| Formula | Space group | System | Functional | Remark | Result |
|---|---|---|---|---|---|
| VPbO2 | #166 | +3% [1-100] uniaxial strain | PBEsol | - | lowest optical phonon at the zone centre (negative if imaginary) 31.91 cm⁻¹ |
| Na2InAlSeS3 | P1 | - | PBEsol | - | lowest optical phonon at the zone centre (negative if imaginary) 68.60 cm⁻¹; mean electronic relative permittivity 4.642; long-wavelength refractive index (mean over directions) 2.155 |
| BaNiZnF6 | #149 | - | r2SCAN | - | lowest optical phonon at the zone centre (negative if imaginary) 70.45 cm⁻¹ |
| PdNi2AgSn2 | Cmmm | - | optB88-vdW | - | lowest optical phonon at the zone centre (negative if imaginary) 21.87 cm⁻¹ |
| KAuO | #139 | - | HISS | - | lowest optical phonon at the zone centre (negative if imaginary) 41.75 cm⁻¹ |
| HfTiN2S | I4mm | -0.5% biaxial strain in the (001) plane | LDA | - | lowest optical phonon at the zone centre (negative if imaginary) 58.25 cm⁻¹ |
| Na4Au2PBi | #38 | - | LDA | - | lowest optical phonon at the zone centre (negative if imaginary) 42.77 cm⁻¹ |
| CuAlSnSe4 | I-4 | - | AM05 | - | lowest optical phonon at the zone centre (negative if imaginary) 60.15 cm⁻¹ |
| YMoN3 | #40 | biaxial ε_∥ = +1.5%, (010) plane | r2SCAN | - | lowest optical phonon at the zone centre (negative if imaginary) 64.62 cm⁻¹; mean electronic relative permittivity 7.548; long-wavelength refractive index (mean over directions) 2.747 |
| AlFeB2O6 | #148 | - | HISS | not the ground state | lowest optical phonon at the zone centre (negative if imaginary) 261.9 cm⁻¹ |
| ZnHgSe2 | #156 | - | PBEsol+U+D4 | - | lowest optical phonon at the zone centre (negative if imaginary) 17.17 cm⁻¹ |
| La2NiP2 | #139 | biaxial ε_∥ = +1.5%, (100) plane | PBEsol | - | lowest optical phonon at the zone centre (negative if imaginary) 57.52 cm⁻¹ |
| Hf3PbO8 | Immm | - | r2SCAN | - | lowest optical phonon at the zone centre (negative if imaginary) 60.59 cm⁻¹; mean electronic relative permittivity 4.768; long-wavelength refractive index (mean over directions) 2.184 |
| V3B4 | #71 | - | r2SCAN | - | lowest optical phonon at the zone centre (negative if imaginary) 250.0 cm⁻¹ |
| MgGa2SiN4 | #121 | biaxial ε_∥ = -1.5%, (001) plane | r2SCAN | - | lowest optical phonon at the zone centre (negative if imaginary) 215.2 cm⁻¹; mean lattice thermal conductivity at 300 K 93.72 W/(m K); lattice thermal conductivity across the c axis at 300 K 95.48 W/(m K); lattice thermal conductivity along the c axis at 300 K 90.19 W/(m K); mean lattice thermal conductivity at 300 K with a single isotope of each element 100.7 W/(m K) |
| MgZn4S3Te2 | #44 | +1% [100] uniaxial strain | r2SCAN | - | lowest optical phonon at the zone centre (negative if imaginary) 42.55 cm⁻¹; mean electronic relative permittivity 5.987; long-wavelength refractive index (mean over directions) 2.447 |